Simulation summary

IrCo6Pt5 (space group Cmmm) by r²SCAN → formation energy -0.11 eV per atom